{"formula": "Mg2TeH2", "sg": "I4/mmm", "xc": "PET-MAD-S 1.6 (machine-learned potential)", "lowest zone-center optical phonon frequency (negative if imaginary) [cm-1]": 86.77}
{"formula": "La₂Y₂Sn₂O", "sg": "I4/mmm, no. 139", "xc": "DFT (r2SCAN)", "resistivity ρ at 300 K [micro-ohm cm]": 144.1}
{"formula": "HfCuSi₂", "sg": "P4/nmm, no. 129", "case": "+2.4% equibiaxial strain in (001), other strain components zero", "xc": "DFT (r2SCAN)", "electronic density of states near the Fermi level (within about 0.2 eV) [states/eV per atom]": 0.396, "strain energy Es [meV atom⁻¹]": 17.83, "mean biaxial stress (tension positive) [GPa]": 7.375}
{"formula": "LaYNb₂O₈", "sg": "I4̄, no. 82", "xc": "DFT-LDA", "remark": "doubtful: it includes the strain energy of another functional's geometry", "enthalpy of mixing ΔH_mix from the I41/a end members YNbO₄ and LaNbO₄ [meV atom⁻¹]": 14.43}
{"formula": "KLiZnSe2", "sg": "I-4m2", "xc": "r2SCAN+D3(BJ)", "remark": "doubtful: it includes the strain energy of another functional's geometry", "formation enthalpy [eV per atom]": -1.25}
{"formula": "InGa₃PSb₃", "sg": "P3m1, no. 156", "case": "uniaxial [0001] strain of +2%", "xc": "DFT (r2SCAN)", "remark": "without LO-TO splitting", "highest optical phonon frequency at Γ [cm-1]": 329}
{"formula": "Pt2GeSi", "sg": "Fm-3m", "xc": "DFT (PBEsol)", "electronic density of states near the Fermi level (within about 0.2 eV) [states/eV per atom]": 0.377, "⟨vF⟩ [10⁵ m/s]": 8.984, "Voigt–Reuss–Hill shear modulus [GPa]": 16.66, "Hill-averaged Young's modulus [GPa]": 48.53, "C11 [GPa]": 207.5, "C12 [GPa]": 177.5}
{"formula": "rock-salt TiC", "sg": "Fm-3m", "case": "+0.75% uniaxial strain along [001]", "xc": "DFT (PBEsol)", "computed electronic band gap [eV]": 0.00}
{"formula": "SbNTe", "sg": "P2₁/c, no. 14", "case": "+3% equibiaxial strain in (001), other strain components zero", "xc": "PET-OMat-S+D3(BJ) (machine-learned potential)", "remark": "doubtful: it relaxed to a cell whose proportions differ from the given one's by over 8%", "lowest zone-center optical phonon frequency (negative if imaginary) [cm-1]": -44.51}
{"formula": "In₂Al₃As₄Sb", "sg": "Cm, no. 8", "xc": "DFT (r2SCAN)", "mean bond length between the As site and its 4 nearest neighbours [Å]": 2.540}
{"formula": "Ruddlesden-Popper Ba₂SnO₄", "case": "uniaxial [001] strain of -1%", "xc": "optB88-vdW", "computed electronic band gap [eV]": 2.91}
{"formula": "LaCuNiGe₂", "sg": "I4̄m2, no. 119", "case": "in the unit cell of LaCuAuGe₂", "xc": "optB88-vdW", "electronic density of states near the Fermi level (within about 0.2 eV) [states/eV per atom]": 0.535}
{"formula": "CdGe₃C₂", "sg": "P3m1, no. 156", "case": "under an applied pressure of 5 GPa", "xc": "DFT (PBEsol)", "remark": "without LO-TO splitting", "highest optical phonon frequency at Γ [cm-1]": 749}
{"formula": "HfPdAgAl", "sg": "F4̄3m, no. 216", "case": "under an applied pressure of 10 GPa", "xc": "SevenNet-0 (machine-learned potential)", "lowest zone-center optical phonon frequency (negative if imaginary) [cm-1]": 109.2}
{"formula": "Ti₃MoCu₂", "sg": "P4/mmm, no. 123", "xc": "hybrid DFT (HSE06)", "computed electronic band gap [eV]": 0.00}
{"formula": "CsKBe₂Br₆", "sg": "Cm, no. 8", "case": "ε_biax = +0.75% in the (100) plane", "xc": "MN12-SX", "computed electronic band gap [eV]": 4.71}
{"formula": "LuYTl2Te3S", "sg": "Pm", "xc": "DFT (r2SCAN)", "mean bond length between the Lu site and its 6 nearest neighbours [Å]": 2.981}
{"formula": "BaO₄Br₂", "sg": "Ccce, no. 68", "xc": "rVV10", "computed electronic band gap [eV]": 1.24}
{"formula": "ZrSn₃S₃Se₅", "sg": "P3m1, no. 156", "xc": "r2SCAN+rVV10", "formation enthalpy [eV per atom]": -0.79}
{"formula": "Ba₃Si₅", "sg": "P6̄2m, no. 189", "xc": "hybrid DFT (HSE06)", "electronic density of states near the Fermi level (within about 0.2 eV) [states/eV per atom]": 0.292, "Voigt–Reuss–Hill shear modulus [GPa]": 33.36, "Hill-averaged Young's modulus [GPa]": 79.65, "C11 [GPa]": 93.76, "C12 [GPa]": 22.31, "C13 [GPa]": 20.54}
{"formula": "Sr2Ca4TeSe5", "sg": "C2", "xc": "DFT (PBEsol)", "B0 [GPa]": 47}
{"formula": "MnNi₂Al₃", "sg": "P4/mmm, no. 123", "xc": "hybrid DFT (HSE06)", "remark": "doubtful", "mean atomic volume [Å^3/atom]": 12.8}
{"formula": "La₃Tl₃S₃TeSe₂", "sg": "Cm, no. 8", "xc": "r2SCAN+rVV10", "mean atomic volume [Å^3/atom]": 31.2}
{"formula": "LiO₈", "sg": "C2, no. 5", "case": "-2.4% equibiaxial strain in (001), other strain components zero", "xc": "MS2", "computed electronic band gap [eV]": 0.00}
{"formula": "NiCu", "sg": "P-6m2", "xc": "SCAN", "mean atomic volume [Å^3/atom]": 10.7}
{"formula": "Ca₂SeTe", "sg": "P6̄m2, no. 187", "xc": "DFT (r2SCAN)", "mass density [g/cc]": 3.304, "average nearest-neighbor distance ⟨dNN⟩ [Å]": 3.011, "length of lattice vector a [Å]": 5.215, "unit-cell parameter c [Å]": 6.117, "mean bond length between the Ca site and its 4 nearest neighbours [Å]": 3.023}
{"formula": "Ti₂VAlC₂", "sg": "P6₃mc, no. 186", "xc": "DFT (r2SCAN)", "resistivity ρ at 300 K [micro-ohm cm]": 30.4}
{"formula": "TiAuZn", "sg": "P6₃/mmc, no. 194", "xc": "DFT (r2SCAN)", "mean atomic volume [Å^3/atom]": 16.1}
{"formula": "Mg6Ga3Si2Ge", "sg": "C2", "xc": "PBEsol+D3(BJ)", "electronic density of states near the Fermi level (within about 0.4 eV) [states/eV per atom]": 0.228}
{"formula": "Rb2Cd2H4ClF", "sg": "I4/mmm", "xc": "r2SCAN+SOC", "formation enthalpy [eV per atom]": -0.77}
{"formula": "HfAuZn", "sg": "P6̄m2, no. 187", "xc": "DFT (r2SCAN)", "mean atomic volume [Å^3/atom]": 17.5}
{"formula": "FeCl₄", "sg": "Cmmm, no. 65", "xc": "r2SCAN+rVV10", "mean atomic volume [Å^3/atom]": 22.5}